{"compound": "Li3CaLa2Tl3", "space_group": "Amm2", "method": "r2SCAN meta-GGA", "net magnetic moment μ [μB/atom]": 0.00}
{"compound": "α-molybdenum trichloride", "method": "r²SCAN+U+rVV10", "net magnetic moment μ [μB/atom]": 0.00}
{"compound": "Sb", "space_group": "Cccm", "method": "r²SCAN+rVV10", "net magnetic moment μ [μB/atom]": 0.00}
{"compound": "ThMgZn2", "space_group": "Fm-3m", "method": "r2SCAN meta-GGA", "net magnetic moment μ [μB/atom]": 0.00}
{"compound": "barium ferrate (BaFeO4)", "space_group": "I4_1/a", "method": "r2SCAN meta-GGA", "net magnetic moment μ [μB/atom]": 0.00}
{"compound": "HP2O2F3", "space_group": "P-1", "method": "r²SCAN+D3", "net magnetic moment μ [μB/atom]": 0.00}
{"compound": "FrCo2F7", "space_group": "P4/mmm", "method": "r²SCAN+U", "net magnetic moment μ [μB/atom]": 0.00}
{"compound": "Ba2NiIrO6", "space_group": "P6_3mc", "method": "r²SCAN+U", "net magnetic moment μ [μB/atom]": 0.00}
{"compound": "TiAs2S5", "space_group": "C2", "method": "vdW-DF-cx", "net magnetic moment μ [μB/atom]": 0.00}
{"compound": "K2CaSnO4", "space_group": "P2/m", "method": "r2SCAN meta-GGA", "net magnetic moment μ [μB/atom]": 0.00}
{"compound": "CsRbSr2F6", "space_group": "R3", "method": "r2SCAN meta-GGA", "net magnetic moment μ [μB/atom]": 0.00}
{"compound": "NiRhSe2", "space_group": "P-3m1", "method": "r2SCAN meta-GGA", "net magnetic moment μ [μB/atom]": 0.25}
{"compound": "Ga2Cr3O8", "space_group": "C2/m", "method": "HSE06 hybrid DFT", "net magnetic moment μ [μB/atom]": 0.00}
{"compound": "FeCrO3", "space_group": "R-3", "method": "r²SCAN+rVV10", "net magnetic moment μ [μB/atom]": 0.40}
{"compound": "CuTeI", "space_group": "P4_122", "method": "r²SCAN+rVV10", "net magnetic moment μ [μB/atom]": 0.00}
{"compound": "K2TiIrO6", "space_group": "Fm-3m", "method": "r²SCAN+U", "net magnetic moment μ [μB/atom]": 0.00}
{"compound": "europium(II) phosphate (Eu3(PO4)2)", "space_group": "R-3m", "method": "DFT (PBE)", "net magnetic moment μ [μB/atom]": 1.61}
{"compound": "vanadium monoxide (VO)", "space_group": "Immm", "method": "PBE+U", "net magnetic moment μ [μB/atom]": 0.00}
{"compound": "scheelite-type thallium perrhenate", "method": "r²SCAN+rVV10", "net magnetic moment μ [μB/atom]": 0.00}
{"compound": "Li4Cd5Bi5", "space_group": "R3m", "method": "r²SCAN+rVV10", "net magnetic moment μ [μB/atom]": 0.00}
{"compound": "rhodium diselenide (RhSe2)", "space_group": "P-3m1", "method": "r2SCAN meta-GGA", "net magnetic moment μ [μB/atom]": 0.00}
{"compound": "Hf3B2N2", "space_group": "R-3m", "method": "DFT (PBE)", "net magnetic moment μ [μB/atom]": 0.00}
{"compound": "Li3CrTcO5", "space_group": "P1", "method": "r²SCAN+rVV10", "net magnetic moment μ [μB/atom]": 0.00}
{"compound": "Cs2FeCl5", "space_group": "P4/mmm", "method": "r²SCAN+U+rVV10", "net magnetic moment μ [μB/atom]": 0.00}